Compound, Symmetry, Case, Theory, Result
NaGdSe₂, No. 166, "S_Se defect, dopant: S, 7.14%", r²SCAN, M_tot per cell 49 μB; maximum site-projected spin moment 7.019 μB
Cu₂HgGeTeS₃, No. 8, -, HSE06, calculated band gap 0.9 eV